DFT results

With r2SCAN, we obtain for the (001) facet of ZrIr3Pt2Al2 (space group P4/mmm) an E_surf of 2.4 J/m2.
Calculations on CsRbSn2I5Cl (space group Pmc21) with r2SCAN yield a volumetric mass density of 4.25 g/cm^3, a formation energy ΔEcp relative to the most competing phases of 14 meV/atom and an E_coh of 2.69 eV per atom.
Calculations on TmAgSe2 (space group P212121) with r2SCAN (remark: 4f levels left out) yield a calculated band gap of 1.6 eV.
With LDA, we obtain for DyCu2Si2 (space group I4/mmm) a formation energy of -0.7 eV per atom.
Calculations on the (0001) facet of LiGaGe (space group P63mc) with PBE yield an E_surf of 0.6 J/m2.
Calculations on the (001) facet of Mg4Ir2Pt (space group I4/mmm) with RPBE (remark: relaxed again to a volume 10% larger than its try's) yield a RPBE adsorption energy of H of -0.37 eV, an E_ads of CO (RPBE) of -0.79 eV and a RPBE adsorption energy of H relative to that of CO of 0.41 eV.
Calculations on CuAlO2 with 50% CuGaO2, doped with 10^20.7 cm⁻³ Mg, grown at 700 °C with anion share 0.6 and copper share 1 and 10^−2 bar of hydrogen, annealed at 600 °C with our DFT code (r2SCAN) (remark: hydrogen from H2 or its compound with the anion, whichever gives it the lower chemical potential; an upper limit) yield a log10 of the compensating charge concentration in cm⁻³ of 12.
With r2SCAN, we obtain for KYSiS4 (space group P21) a formation energy of -1.6 eV per atom.
With r2SCAN+rVV10, we obtain for PbTi2SnO6 (space group P1) a volume of 14 Å3/atom.
Calculations on the (100) facet of rock-salt YN with PBE yield an E_surf of 1.0 J/m2.
Calculations on the (001) facet of CsThNi4Ge4 (space group P4/mmm) (another cut) with r2SCAN+rVV10 yield an E_surf of 0.6 J/m2.
With Quantum ESPRESSO (PBE, charged gate), we obtain for H/Si2Ge1Si1/NC under 1% tensile strain at a hole sheet density of 2.45×10¹³ cm⁻² an electric-field-induced band gap shift of -103 meV.